TASK gives the neutral N vacancy (site 2 of 8) in Al6InN8Y in Pm (32 atoms/cell) a total spin magnetic moment of the cell of 1 Bohr magnetons and a largest on-site spin moment of 0.113 Bohr magnetons.
DFT (LDA) gives a neutral O interstitial defect in GeSi2Sn3 in I-4m2 (30 atoms/cell) a theoretical highest occupied to lowest unoccupied eigenvalue gap of 0.051 eV.
DFT-r2SCAN predicts that a neutral Sn-on-Zr antisite defect (8-fold site) in CSn3Zr5 in P63/mcm (36 atoms/cell) (remark: doubtful: the average over energy may be far from the value at the Fermi level itself, and can even change the other way) has a N(E) within ~0.4 eV of EF of 0.466 states/eV per atom.
optPBE-vdW predicts that the neutral Mg vacancy in AgCuMg3RhY3 in P3 (27-atom supercell, elemental reference states) (remark: doubtful: it includes the strain energy of another functional's geometry) has a formation energy of 1.31 eV.
RS-DDH gives Ge-site Mo (6-fold site) in Ge3N4 in I41/amd (1 out of 12) (remark: doubtful: the moment doesn't fit the electron count, so bands are partly filled on this k-mesh) a theoretical largest energy gap near the Fermi level of 0.560 eV, a theoretical highest occupied to lowest unoccupied eigenvalue gap of 0.000 eV, a total spin magnetic moment of the cell of 1.5 Bohr magnetons and a largest on-site spin moment of 1.271 Bohr magnetons.
MACE-MPA-0 (machine-learned potential) predicts that Mg-site Sr in NiAs-type MgTe (1 out of 24) has a substitutional energy of -1.16 eV.
DFT-HSE06 predicts that the (11-20) surface of MgO6Ti3 in R-3 (5.2-Å-thick slab) has a VBM depth below vacuum of 4.79 eV.
DFT-r2SCAN gives Te-site B (site 2 of 2) in ScTe in P63/mmc (1 out of 16) a lattice constant a of 4.100 Å, a cell length c of 13.74 Å, an average distance from the dopant site to its 6 nearest neighbors of 2.491 Å and a relative change in volume per atom of -1.573 %.
r²SCAN+D3(BJ)+SOC gives the (10-10) surface of Ag3In in P63/mmc (10.2 Å film) a γ_surf of 1.07 J/m^2.
DFT-PBEsol predicts that AuFePt2 in R-3m (remark: without LO-TO splitting) has a highest Γ-point phonon frequency of 282 1/cm.
MS-PBEl predicts that C2Cr2N5Ti5 in R3m (remark: doubtful: it includes the strain energy of another functional's geometry) has an E_f of -1.12 eV/atom.
PBEsol+DMFT gives the (100) surface of NiO3Se in Pnma (5.8-Å-thick slab) (remark: not the ground state) a long-time d-shell moment in the paramagnet (maximum over sites) of 1.894 Bohr magnetons and a maximum short-time (τ = 0) d-shell moment of 1.925 Bohr magnetons.
DFT-PBEsol gives Cd-site Zn in CdF2 in P42/mnm (1 out of 8) a substitutional energy of -0.33 eV.
DFT-HSE06 predicts that Ti-site Sc in HfMoSi6Ti in P2 (1 out of 4) has a substitutional energy of 0.79 eV.
PET-MAD-S 1.6 (machine-learned potential) predicts that Se-site I (next to 4 Ca) in BaCa2MgSe4 in Cmcm (1 out of 16) has a substitutional energy of 0.44 eV.
DFT-PBEsol predicts that the neutral Ir vacancy (site 1 of 2) in Ir6NbW in P-6m2 (24 atoms/cell) has a N(E) within ~0.4 eV of EF of 0.496 states/eV per atom.